{"compound": "orthorhombic SbO5As", "space_group": "Pnma", "method": "r²SCAN+rVV10", "m*_DOS,e [m_e]": 0.34, "m*_DOS,h [m_e]": 6.59, "minimum CB to CB+1 separation ΔE_min around the CBM [eV]": 1.93, "lightest principal electron mass [m_e]": 0.30, "heaviest principal electron mass [m_e]": 0.41, "abs(E_c↑ − E_c↓) [eV]": 0.00}